Computed values

LAK on r2SCAN geometries run on amorphous InGaZnO4 of low density (5.53 g/cm³), O atom (bonded to 1 Ga and 3 Zn at 1.87 to 2.07 Å), defect-free, quenched sample 7 (remark: such values missed their lab check; a learned potential made the glass) finished: quadrupole coupling C_Q of ¹⁷O = -2.79 MHz